Calculated properties

crystal & space group & method & E_f [eV per atom] \\
\hline
La5YMg6 & Cmmm & DFT (r2SCAN) & -0.12 \\
MnTaTe2 & Cmce & r2SCAN+rVV10 & -0.33 \\
Hf4RuIr3 & I4/mmm & DFT (r2SCAN) & -0.93 \\
K2CaCd2O4 & C2/m & DFT (r2SCAN) & -1.70 \\
CaCu2F12 & P-4m2 & r2SCAN+rVV10 & -1.64 \\
Ba2V3HP6O22 & P-1 & r2SCAN+U & -2.69 \\
Fe7ZnAl4 & P-3m1 & DFT (r2SCAN) & -0.15 \\
CaZr2Pd3 & P4/mmm & DFT (r2SCAN) & -0.65 \\
PbBiCu4FeS6 & Pmc2_1 & DFT (r2SCAN) & -0.42 \\
AgIn3As2S2 & P-4m2 & r2SCAN+rVV10 & -0.43 \\
Sr2NiZnGa2 & Ibam & DFT (r2SCAN) & -0.36 \\
SmAlGe & I4_1md & DFT (r2SCAN) & -0.76 \\
Li2MgMnF6 & R3 & r2SCAN+U & -3.29 \\
Tl2VCl4 & I4/mmm & r2SCAN+U+rVV10 & -1.35 \\
ScZr2Rh3 & P4/mmm & DFT (r2SCAN) & -0.89 \\
TlCuAsSe3 & P2_1/m & r2SCAN+rVV10 & -0.21 \\